First-principles data

At the rMS-RPBEl level, a neutral Hf vacancy (site 1 of 2) in FeHf3Pt12 (space group P4/mmm) (32-atom cell) shows a N(E) within ~0.4 eV of EF of 0.621 states/eV per atom, a spin polarisation near the Fermi level of -8.54 %, a net magnetic moment of the simulation cell (spin only) of 9.816 μB and a max. atomic spin moment ms of 3.585 μB.
At the r²SCAN level, Sr2Zn7Al (space group P-4m2) shows a N(E) within ~0.4 eV of EF of 0.437 states/eV per atom.
At the HSE level, Al-site Zn in Al3Pt2Y (space group P-3m1) (1 in 27) shows a N(E) within ~0.4 eV of EF of 0.302 states/eV per atom.
At the r²SCAN level, Br5ClCs2Ta (space group I4mm) shows a N(E) within ~0.4 eV of EF of 0.798 states/eV per atom.
According to GGA-PBEsol, a neutral Pd vacancy (site 4 of 4) in MgPd8Pt2 (space group P-1) (33-atom cell) has a N(E) within ~0.4 eV of EF of 1.274 states/eV per atom.
At the HSE level, neutral antisite N on the C sublattice in C2N2NbTi3 (space group Cmmm) (32-atom cell) shows a N(E) within ~0.4 eV of EF of 0.299 states/eV per atom.
At the HSE level, HfRh6Si4 (space group P-6m2) shows a N(E) within ~0.4 eV of EF of 0.276 states/eV per atom.
According to HSE, a neutral Al-on-Co antisite (site 2 of 3) in NbCoAl (space group Amm2) (36-atom cell) has a N(E) within ~0.4 eV of EF of 0.570 states/eV per atom.
At the GGA-PBEsol level, a neutral Hf vacancy in HfNi4Zr (space group F-43m) (24-atom cell) shows a N(E) within ~0.4 eV of EF of 0.840 states/eV per atom.
At the rMS-RPBEl level, Te-site Bi in AsTeU (space group P4/nmm) (1 in 8) shows a N(E) within ~0.4 eV of EF of 1.679 states/eV per atom, a spin polarisation near the Fermi level of 81.82 %, a net magnetic moment of the simulation cell (spin only) of 18.14 μB and a max. atomic spin moment ms of 2.226 μB.
According to GGA-PBEsol, B-site P (6-fold site) in B8Nb7Ru6 (space group P6/m) (1 in 16) has a N(E) within ~0.4 eV of EF of 0.443 states/eV per atom.
According to rMS-RPBEl, Au5BiCu (space group P4/mmm) has a N(E) within ~0.4 eV of EF of 0.360 states/eV per atom.
According to OFR2, Au3In (space group Pm-3m) (remark: doubtful) has a N(E) within ~0.4 eV of EF of 0.347 states/eV per atom.
At the r²SCAN level, Al5Ru6W (space group Cmmm) shows a N(E) within ~0.4 eV of EF of 0.489 states/eV per atom.
At the GGA-PBEsol level, Sr-site Ba in CuO3Sr2 (space group Immm) (1 in 10) shows a N(E) within ~0.4 eV of EF of 0.125 states/eV per atom.
According to HSE, Ge-site C (next to 2 Ge, 2 Ta and 7 V) in Ge6Ta3V7 (space group P-62m) (1 in 12) has a N(E) within ~0.4 eV of EF of 0.366 states/eV per atom.